{"compound": "trigonal S1 Se2 Sr3", "space_group": "No. 164", "method": "r2SCAN+rVV10", "formation energy [eV/atom]": -2.42}
{"compound": "rhombohedral Al4 Mn1 Ni2", "space_group": "No. 166", "method": "DFT (r2SCAN)", "formation energy [eV/atom]": -0.53}
{"compound": "tetragonal ordered Mg0.5Cd0.5S", "space_group": "No. 141", "method": "DFT (r2SCAN)", "remark": "without LO-TO splitting", "highest zone-center phonon frequency [cm-1]": 284}
{"compound": "LaBiO3", "space_group": "Pnma", "method": "DFT (r2SCAN)", "isochoric specific heat at 298 K [J/(g K)]": 0.274}